| Compound | Space group | Case | Theory | Remark | Result |
|---|---|---|---|---|---|
| ordered Ta$_{0.5}$Nb$_{0.5}$Mo$_4$ | Cmmm | +1% biaxial strain in the (001) plane | r2SCAN+SOC | - | mean atomic volume 16.2 Å3/atom |
| CaKO$_4$RbSn | P2/m | -3% biaxial strain in the (001) plane | r2SCAN | without LO-TO splitting | highest optical phonon frequency at Γ 553 1/cm |
| Ga$_4$P$_4$SZn | R3m | +0.5% biaxial strain in the (11-20) plane | HSE12 | - | calculated min. direct gap 2.666 eV |
| K2AuCuSe2 | C2/m | - | HSE06 | - | calculated electronic band gap 2.26 eV |
| Hf$_5$In | P4/mmm | on the lattice of Nb5In | N12 | - | D(E) averaged from about 0.2 eV below to about 0.2 eV above E$_F$ 1.252 states/eV per atom |
| As$_2$BaCrNi | I-4m2 | at 12 GPa | LAK | doubtful | D(E) averaged from about 0.2 eV below to about 0.2 eV above E$_F$ 0.251 states/eV per atom; spin polarisation near the Fermi level 92.41 %; largest local spin magnetic moment μ$_{spin}$ 2.845 μB |
| ordered HgS$_{0.5}$Te$_{0.5}$ | P3m1 | - | AM05 | - | mean atomic volume 30.5 Å3/atom |
| Ga$_3$Hf$_2$W | R-3m | - | LDA | - | mean atomic volume 16.4 Å3/atom |